Computed values

YTi2AlN4 (No. 111) / DFT-PBE (remark: doubtful: it includes the strain energy of another functional's geometry) / energy of mixing from Y3AlN4 and Ti3AlN4 in the P-43m structure 62.33 meV/atom